Simulation summary

Within r²SCAN, CaMg on amorphous HfO2 (remark: a learned potential made the glass; this method failed a lab check: effective work function on HfO₂) is found to have an effective work function of 3.29 eV.